First-principles data

Crystal	Space group	Case	Method	Remark	Mean outward displacement of first-shell atoms from the defect site [angstrom]	Largest displacement magnitude among host-lattice atoms [angstrom]
Hf2ZrTiO8	P-42m	neutral Ti-on-Hf antisite, 24-atom cell	GGA-PBE	-	-0.008	0.186
CaFe2PAs	I4mm	neutral P vacancy, 25-atom cell	GGA-PBE	doubtful	-0.153	0.158